Calculated properties

initially bare amorphous Al2O3, after adsorbing 2.7 HBr per nm², removal of one surface atom as H2O(g), 1.11 nm² cell
functional: r2SCAN+rVV10
remark: not checked against measurements; a rebuilt layer, which a real surface needn't reach; an upper bound; one patch of a glass that a learned potential made
removal energy (at the easiest site found, with any ligands taken from the surface): 2.54 eV

H-covered 4H-SiC(11-20) (bare starting surface, 18.6 H nm⁻²), removal of one surface atom as SiH3(g), surface unit cell of 1.07 nm²
functional: rev-vdW-DF2//r2SCAN+rVV10
remark: not checked against measurements; a rebuilt layer, which a real surface needn't reach; an upper bound
removal energy (at the easiest site found, with any ligands taken from the surface): 3.05 eV